{"compound": "corundum (aluminum oxide)", "system": "point defect Ta_Al, neutral charge state, spin magnetic moment 2 μB", "method": "DFT (PBEsol)", "remark": "sensitive to a small gap between the defect's levels", "Ta–O stretching force constant for the 2 nearest O neighbors [eV/Å²]": 14.2, "Ta–O bond-stretching force constant k (3rd closest O atom) [eV/Å²]": 12.5, "Ta–O stretching force constant for the 4th nearest O atom [eV/Å²]": 8.6, "Ta–O stretching force constant for the 5th nearest O atom [eV/Å²]": 7.4, "Ta–O stretching force constant for the 6th nearest O atom [eV/Å²]": 10.0}